1. C15 TiCo2 (space group Fd-3m), K substituting for Ti, 1 in 8: optB86b-vdW average DOS within approximately ±0.4 eV of the Fermi level 1.360 states/eV per atom
2. TaPt2Se4STe (space group #8): r²SCAN+D3(BJ) average DOS within approximately ±0.4 eV of the Fermi level 0.312 states/eV per atom, alloy formation enthalpy from the Cm parent compounds TaPt2Se5Te and TaPt2S5Te 4.680 meV/atom
3. La4GaSb (space group #15): HSE06 average DOS within approximately ±0.4 eV of the Fermi level 0.820 states/eV per atom
4. TaCo2 (space group Fd-3m), As substituting for Co, 1 in 16: HSE06 average DOS within approximately ±0.4 eV of the Fermi level 0.487 states/eV per atom, spin polarization near the Fermi level 29.47 %, net spin magnetization integrated over the cell 31.95 Bohr magnetons, highest spin magnetic moment among all atomic sites 2.190 Bohr magnetons
5. TiNiGe (space group P31m): AM05 average DOS within approximately ±0.4 eV of the Fermi level 0.722 states/eV per atom
6. CaPt7Bi2P2 (space group I4/mmm), Ni substituting for Pt (12-fold site), 1 in 14: PBEsol average DOS within approximately ±0.4 eV of the Fermi level 0.397 states/eV per atom
7. Ca3Pt3Cu (space group #63): r2SCAN average DOS within approximately ±0.4 eV of the Fermi level 0.381 states/eV per atom
8. V12Al3Ge (space group #47): rMS-RPBEl average DOS within approximately ±0.4 eV of the Fermi level 1.302 states/eV per atom
9. Zr6MnSi2 (space group #189), Bi replacing Si, 16.7% Bi substitution: r²SCAN+rVV10 average DOS within approximately ±0.4 eV of the Fermi level 0.984 states/eV per atom
10. Nb2W2S5Se3 (space group Pm), Te substituting for Se (site 1 of 3), 1 in 6: rVV10 average DOS within approximately ±0.4 eV of the Fermi level 0.573 states/eV per atom
11. YbPd2Si2 (space group I4/mmm), neutral Yb vacancy, 25-atom cell: r2SCAN average DOS within approximately ±0.4 eV of the Fermi level 0.495 states/eV per atom
12. MnGaGe (space group #129), Ta replacing Ge, sublattice concentration 1/8: r²SCAN+rVV10 average DOS within approximately ±0.4 eV of the Fermi level 0.464 states/eV per atom, spin polarization near the Fermi level -21.70 %, net spin magnetization integrated over the cell 23.9 Bohr magnetons, highest spin magnetic moment among all atomic sites 3.515 Bohr magnetons
13. MgTi2Nb (space group P4/mmm), V substituting for Ti, 1 in 16: HISS average DOS within approximately ±0.4 eV of the Fermi level 0.855 states/eV per atom
14. W5MoIr5Cu (space group Pm), neutral W vacancy (site 1 of 5), 24-atom cell: SOGGA average DOS within approximately ±0.4 eV of the Fermi level 0.741 states/eV per atom
15. Mg2Y3In (space group #164), Cd replacing In, 25% Cd substitution: LDA average DOS within approximately ±0.4 eV of the Fermi level 0.912 states/eV per atom
16. Pt6AgAu3Cu4 (space group P1): PBEsol average DOS within approximately ±0.4 eV of the Fermi level 0.660 states/eV per atom, alloy formation enthalpy from the C2/m parent compounds Pt3Ag2Cu2 and Pt3Au2Cu2 -2.195 meV/atom